Formula & System & Functional & Remark & out-of-plane IR intensity per cell [km/mol] \\
\hline
bare Ir(111) & band of the bend of CH bonded to two C and Ir (mixed with the bend of CH bonded to two C and Pt; C-C stretch of CH bonded to two C and Pt; the highest in wavenumber of 6 such; one mode per cell) at the reacting site after the step Pt(MeCp)Me3 → Pt(MeCp)Me2* + Me*, 1.0 nm² cell & DFT-PBEsol & not checked against measurements; other bonds also changed, which the equation doesn't show; the product may have lower forms & 1.0 \\
Mo(110) with no preadsorbed species & band of the C-H stretch of CH3 bonded to Mo and Si (the lower in wavenumber of 2 such; 2 modes per cell) at the reacting site before the step Cl* + SiMe3* → SiMe3Cl (earlier: SiMe3Cl dissociates at its bond to Cl), slab model with a cell area of 1.1 nm² & rev-vdW-DF2 & not checked against measurements & 0.4 \\
amorphous InGaZnO4 with a surface OH density of 6.9 nm⁻² & band of the Ga-O stretch of O bonded to Ga and Si (mixed with the Si-O stretch of O bonded to Ga and Si; one mode per cell) at the reacting site before the step O-SiH3* + H2O → O-SiH2(OH)* + H2 (earlier: SiH3(NiPr2) binds at O-H and loses NiPr2 as HNiPr2), slab model with a cell area of 1.2 nm² & rev-vdW-DF2 & not checked against measurements; one small patch, and a learned potential made the glass & 5.6 \\
β-Si3N4(0001) with NH2 and NH coverages of 6.0 and 6.0 nm⁻² & band of the rock of CH3 bonded to N (mixed with the antisymmetric N-C stretch of CH3 bonded to N; the lower in wavenumber of 2 such; 10 modes per cell) at the reacting site after the step N-H* + Hf(NMe2)4 → N-Hf(NMe2)3* + HNMe2, slab model with a cell area of 1.5 nm² & r²SCAN+rVV10 & not checked against measurements; the product may have lower forms & 5.5 \\